Crystal & Symmetry & Method & Remark & Result \\
\hline
monoclinic Tl$_{2}$PdHgI$_{6}$ & C2/m, monoclinic & r2SCAN meta-GGA & doubtful & hole mass (harmonic mean over directions) 1.326 m_e \\
tetragonal ScIn$_{2}$AlN$_{4}$ & I$\bar{4}$, tetragonal & DFT-LDA & - & hole mass (harmonic mean over directions) 3.452 m_e \\
tetragonal Cs$_{2}$Sr$_{2}$PBi & P4mm, tetragonal & mBEEF & doubtful & hole mass (harmonic mean over directions) 1.019 m_e \\
tetragonal BeCaSnSiP$_{4}$ & I$\bar{4}$, tetragonal & GLLB-SC & - & hole mass (harmonic mean over directions) 0.606 m_e \\
Zn6GeO8 & Fm-3m & r2SCAN+D3(BJ)-ATM & - & hole mass (harmonic mean over directions) 0.851 m_e; highest zone-centre vibration of the computed cell 612.4 cm⁻¹ \\
Ga2AlSbAs2 & Cm & DFT-LDA & - & hole mass (harmonic mean over directions) 0.108 m_e \\
monoclinic Hf$_{2}$TeSe$_{4}$S$_{2}$ & C2, monoclinic & mBEEF & - & hole mass (harmonic mean over directions) 0.556 m_e \\
rhombohedral Ti$_{2}$Pt$_{2}$GeSi & R3m, rhombohedral & MGGAC & - & hole mass (harmonic mean over directions) 0.705 m_e \\
orthorhombic CaZn$_{3}$O$_{4}$ & Amm2, orthorhombic & DFT (PBEsol) & doubtful & hole mass (harmonic mean over directions) 0.748 m_e \\
orthorhombic sodium alanate & Cmcm, orthorhombic & r2SCAN+D3(BJ) & doubtful & hole mass (harmonic mean over directions) 1.438 m_e \\
hexagonal CsCdSb & P6$_{3}$/mmc, hexagonal & TM & - & hole mass (harmonic mean over directions) 0.060 m_e \\
rhombohedral Pb$_{2}$Hg$_{2}$Zn$_{3}$Te$_{7}$ & R3m, rhombohedral & DFT-LDA & - & hole mass (harmonic mean over directions) 0.504 m_e \\
triclinic LiCuInAlTe$_{2}$S$_{2}$ & P1, triclinic & vdW-DF2 & - & hole mass (harmonic mean over directions) 0.395 m_e; energy of mixing from LiCuInAlTe4 and LiCuInAlS4 in the I-4 structure 29.50 meV/atom \\
triclinic Na$_{2}$YAgIBr$_{5}$ & P1, triclinic & HSE06 hybrid DFT & doubtful & hole mass (harmonic mean over directions) 1.077 m_e \\
Li2Ga2Se3Te & C2 & r2SCAN meta-GGA & - & hole mass (harmonic mean over directions) 0.465 m_e \\
monoclinic K$_{2}$Pd$_{2}$PtTe$_{4}$ & C2/m, monoclinic & DFT (PBEsol) & doubtful: the gap is so narrow that the bands may be inverted & hole mass (harmonic mean over directions) 0.293 m_e \\